First-principles data

cubic Cu6MgO8 [Fm-3m], O(i)⁰, cell size N_atoms = 30 by r2SCAN+D3(BJ) -> density of states within about 0.4 eV of the Fermi level 0.479 states/eV per atom
tetragonal CuNi6Ir [P4/mmm], Pt(Ni) (next to 4 Ir and 8 Ni), on 1 of 24 sublattice sites by r²SCAN -> density of states within about 0.4 eV of the Fermi level 1.031 states/eV per atom, spin polarisation near the Fermi level -48.05 %, largest spin moment on one atom 0.832 μB
trigonal MoZrSeTe3 [P3m1], P(Te) (site 3 of 3), on 1 of 12 sublattice sites by LDA -> density of states within about 0.4 eV of the Fermi level 0.388 states/eV per atom
cubic Sr4Sb3 [I-43d], Sb(Sr)⁰, cell size N_atoms = 28 by LDA -> density of states within about 0.4 eV of the Fermi level 0.579 states/eV per atom
CaPd4Al6 [P-6m2] by PBEsol -> density of states within about 0.4 eV of the Fermi level 0.359 states/eV per atom
rhombohedral ordered AlAs0.5Sb0.5 [R-3m], H(i)⁰, cell size N_atoms = 28 by LDA -> density of states within about 0.4 eV of the Fermi level 0.350 states/eV per atom
monoclinic Sc4SbBi3 [P2/c], Pb(Sc) (next to 5 Bi and 1 Sb), 12.5% Pb doping by LDA -> density of states within about 0.4 eV of the Fermi level 0.320 states/eV per atom
tetragonal IrRuCaSi2 [I-4m2], Si(Ru)⁰, cell size N_atoms = 25 by LDA -> density of states within about 0.4 eV of the Fermi level 0.425 states/eV per atom
tetragonal Cu2PtRh [P4/mmm], V(Cu)⁰, cell size N_atoms = 32 by r²SCAN -> density of states within about 0.4 eV of the Fermi level 1.347 states/eV per atom
Co5NiCu4 [P3m1] by v2-sregTM -> density of states within about 0.4 eV of the Fermi level 0.777 states/eV per atom, spin polarisation near the Fermi level -58.46 %, largest spin moment on one atom 1.724 μB
monoclinic AlAg [C2/m], O(i)⁰, cell size N_atoms = 24 by HSE06 -> density of states within about 0.4 eV of the Fermi level 0.214 states/eV per atom
tetragonal Ga3AgPd4La2 [P-4m2] by optB88-vdW (remark: doubtful: the k-mesh, or the interpolation on it, may be too coarse) -> density of states within about 0.4 eV of the Fermi level 0.570 states/eV per atom